Calculated properties

- Sr2CaBN3 in P4/mmm: MACE-MPA-0 (machine-learned potential) formation energy from the elements -1.03 eV atom⁻¹
- CuCoBa₄Si₆ in Fmm2, #42: DFT (r2SCAN) formation energy from the elements -0.43 eV atom⁻¹
- W4Cr3ReSn4 in Amm2: DFT (r2SCAN) formation energy from the elements 0.18 eV atom⁻¹
- Zn₃HgMgS₅ in Imm2, #44: hybrid DFT (HSE06) formation energy from the elements -0.91 eV atom⁻¹
- KAsSe₃ in Immm, #71: DFT-PBEsol formation energy from the elements -0.35 eV atom⁻¹
- Sn₂Ag₂YCa in P3̄m1, #164: r2SCAN+D3(BJ) formation energy from the elements -0.60 eV atom⁻¹
- Ba₃SSe₂ in P3̄m1, #164: MACE-MPA-0 (machine-learned potential) formation energy from the elements -2.06 eV atom⁻¹
- LiPAsN in I2₁2₁2₁, #24: PET-OMat-S (machine-learned potential) formation energy from the elements -0.29 eV atom⁻¹
- GaSc₂YC in P4/mmm, #123: MACE-MPA-0 (machine-learned potential) formation energy from the elements -0.62 eV atom⁻¹
- Zn₂Sn₃Te₅ in R3̄m, #166: PET-OMat-S (machine-learned potential) formation energy from the elements -0.24 eV atom⁻¹
- D0a Cu₃Ti: hybrid DFT (HSE06) (remark: doubtful: it includes the strain energy of another functional's geometry) formation energy from the elements -0.01 eV atom⁻¹
- Ni₂NpGe₂ in I4/mmm, #139: DFT (r2SCAN) (remark: not the ground state; doubtful: it includes the strain energy of another functional's geometry) formation energy from the elements -0.55 eV atom⁻¹
- Ta3Ti5 in R32: DFT (r2SCAN) formation energy from the elements 0.11 eV atom⁻¹
- ZrPtSi in P-62m: LAK formation energy from the elements -1.14 eV atom⁻¹
- Pb₂AcNaS₄ in Cmme, #67: DFT-PBEsol formation energy from the elements -1.18 eV atom⁻¹
- AgMgCl₃ in R3̄, #148: DFT (LDA) (remark: doubtful: it includes the strain energy of another functional's geometry) formation energy from the elements -1.43 eV atom⁻¹
- Ni₅Pt₂Fe₂ in C2/m, #12: DFT-PBEsol formation energy from the elements -0.04 eV atom⁻¹
- CoU₂C₂ in I4/mmm, #139: hybrid DFT (HSE06) formation energy from the elements -0.15 eV atom⁻¹
- Nb3Fe2Au in P4/mmm: PET-OMat-S (machine-learned potential) formation energy from the elements -0.04 eV atom⁻¹
- YIn2Ga6 in P6/mmm: optB88-vdW (remark: doubtful: it includes the strain energy of another functional's geometry) formation energy from the elements -0.11 eV atom⁻¹
- Ni₄TiHf₂Ge₄ in Immm, #71: r2SCAN+rVV10 formation energy from the elements -0.68 eV atom⁻¹
- Ag₃Hf in P4/nmm, #129: MS-B86bl (remark: doubtful: it includes the strain energy of another functional's geometry) formation energy from the elements -0.04 eV atom⁻¹
- PtLaPO in P4/nmm, #129: DFT (r2SCAN) formation energy from the elements -2.13 eV atom⁻¹
- Co3PdMn2 in Amm2: hybrid DFT (HSE06) (remark: doubtful: it includes the strain energy of another functional's geometry) formation energy from the elements 0.27 eV atom⁻¹